Crystal	Space group	System	Method	Remark	Result
Chevrel-phase LiMo₆Se₈	-	-	revPBE	doubtful: it includes the strain energy of another functional's geometry	formation energy per atom -0.54 eV atom⁻¹
Sn3SiO8	R-3	+2% uniaxial strain along [11-20]	MACE-MPA-0 (machine-learned potential)	-	V/N 10.5 Å^3/atom